At the MACE-MPA-0 (machine-learned potential) level, YSc2S3 (P-3m1) (-2% uniaxial strain along [11-20]) shows an energy relative to the unstrained cell of 2.559 meV/atom and a uniaxial stress, positive in tension of -2.223 GPa. According to r2SCAN, a two-dimensional (2D) nanosheet of USbAsO6 (+3% biaxial strain in its plane) has an energy relative to the unstrained cell of 9.460 meV/atom and a mean in-plane stress, positive in tension of 1.436 N/m. At the MACE-MPA-0 (machine-learned potential) level, rutile PbO2 (+1% biaxial strain in the (110) plane) shows an energy relative to the unstrained cell of 2.631 meV/atom and a mean in-plane stress, positive in tension of 2.761 GPa. At the PBEsol level, Ag2ZnSnSTe3 (Cm) (-2% biaxial strain in the (001) plane) shows an energy relative to the unstrained cell of 3.453 meV/atom and a mean in-plane stress, positive in tension of -0.957 GPa. At the EAM (force field) level, FePt6Ni (P4/mmm) (+4.5% biaxial strain in the (001) plane, other dimensions held) shows an energy relative to the unstrained cell of 92.84 meV/atom and a mean in-plane stress, positive in tension of 21.18 GPa. According to PBEsol, BaAgBi (P63/mmc) (+3% biaxial strain in the (11-20) plane, other dimensions held) has an energy relative to the unstrained cell of 14.16 meV/atom and a mean in-plane stress, positive in tension of 2.320 GPa. According to PET-OMat-S (machine-learned potential), Cu2As2O7 (C2/m) (+1.6% uniaxial strain along [001]) has an energy relative to the unstrained cell of 0.482 meV/atom and a uniaxial stress, positive in tension of 0.751 GPa. According to PBEsol, stannite Cu2CdSnTe4 (-1.5% uniaxial strain along [100]) has an energy relative to the unstrained cell of 0.725 meV/atom and a uniaxial stress, positive in tension of -0.489 GPa. According to PBEsol, BaTi2O5 (C2/m) (+1.12% shear strain between [100] and [010]) has an energy relative to the unstrained cell of 0.415 meV/atom and a shear stress of 0.948 GPa. According to PET-OMAD-S (machine-learned potential), CdHgZn6Te8 (Cm) (-3% uniaxial strain along [010]) has an energy relative to the unstrained cell of 4.426 meV/atom and a uniaxial stress, positive in tension of -1.623 GPa. At the GFN1-xTB (tight binding) level, Nb8Au (I4/mmm) (+2% biaxial strain in the (001) plane, other dimensions held) shows an energy relative to the unstrained cell of 10.53 meV/atom and a mean in-plane stress, positive in tension of 3.984 GPa. At the MACE-MPA-0 (machine-learned potential) level, B2 RuAl (+1.6% biaxial strain in the (110) plane, other dimensions held) shows an energy relative to the unstrained cell of 9.338 meV/atom and a mean in-plane stress, positive in tension of 6.544 GPa. At the r²SCAN+rVV10 level, CuNCO (Cm) (+1.2% uniaxial strain along [010]) shows an energy relative to the unstrained cell of 0.180 meV/atom and a uniaxial stress, positive in tension of 0.360 GPa. At the MACE-MPA-0 (machine-learned potential) level, φ-AgIn2 (I4/mcm) (+1.5% uniaxial strain along [110]) shows an energy relative to the unstrained cell of 0.473 meV/atom and a uniaxial stress, positive in tension of 0.428 GPa. At the PET-MAD-S 1.6 (machine-learned potential) level, MgSc4Al5 (P4/mmm) (+3% biaxial strain in the (001) plane) shows an energy relative to the unstrained cell of 2.279 meV/atom and a mean in-plane stress, positive in tension of 0.110 GPa. At the SevenNet-l3i5 (machine-learned potential) level, LaPtGe2 (Cmcm) (+2.4% uniaxial strain along [010]) shows an energy relative to the unstrained cell of 2.676 meV/atom and a uniaxial stress, positive in tension of 1.648 GPa.